Simulation summary

NiSi (010) face, MnP-type, carrying 7.9 deposited carbon atoms per square nanometre, put down at random and annealed (sample-averaged (N = 2), 114 Å² surface area per cell) was studied in DFT (r2SCAN), where its mean Ni–C bond distance across the interface between added atoms and substrate equals 2.05 angstrom and its mean Si–C bond distance across the interface between added atoms and substrate equals 1.90 angstrom.

Si-terminated fluorite NiSi2(111) under a thin melt-quenched SiC layer (capping layer with 44 atoms per nm², sample mean (N = 2), cut leaving 0.78 Å from the top plane to the (Ni) plane just below, surface cell A = 151 Å²) was studied in DFT (r2SCAN) (remark: a learned potential made the layer), where its mean Ni–C bond distance across the interface between added atoms and substrate equals 2.18 angstrom, its mean Ni–Si bond distance across the interface between added atoms and substrate equals 2.54 angstrom, its mean Si–C bond distance across the interface between added atoms and substrate equals 1.94 angstrom and its average length of the Si–Si bonds joining the added atoms to the substrate equals 2.44 angstrom.